Simulation summary

Calculations on NbSi2C3 (space group #156) (-2.4% biaxial strain in the (11-20) plane) with DFT (r2SCAN) yield a lattice constant a of 3.121 Å, a lattice constant c of 15.72 Å, a density of 4.551 g/cm³, a mean distance to the nearest neighbour of 1.899 Å, a shortest distance from C to its first shell of neighbours of 1.856 Å and a longest distance from C to its first shell of neighbours of 2.124 Å.

Calculations on AlSc4N5 (space group #87) (+0.75% uniaxial strain along [001]) with DFT (PBEsol) yield a lattice constant a of 6.936 Å, a lattice constant c of 4.462 Å, a density of 4.283 g/cm³, a mean distance to the nearest neighbour of 2.152 Å, a shortest distance from Sc to its first shell of neighbours of 2.180 Å and a longest distance from Sc to its first shell of neighbours of 2.261 Å.

Calculations on matlockite (PbFCl) (space group P4/nmm) (at 4 GPa) with DFT (r2SCAN) yield a lattice constant a of 4.036 Å, a lattice constant c of 7.066 Å, a density of 7.548 g/cm³, a mean distance to the nearest neighbour of 2.678 Å, a shortest distance from Pb to its first shell of neighbours of 2.501 Å and a longest distance from Pb to its first shell of neighbours of 2.501 Å. In experiments on PbFCl (matlockite, P4/nmm) at ambient pressure, a = 4.106, c = 7.23 Å (299 K, X-ray diffraction) and the density is 7.13 g/cm³ (calculated from X-ray cell).

Calculations on Mo3Ir (space group #223) with DFT (PBEsol) yield a lattice constant a of 4.937 Å, a density of 13.25 g/cm³ and a mean distance to the nearest neighbour of 2.541 Å. As measured, it has a = 4.968 Å (A15).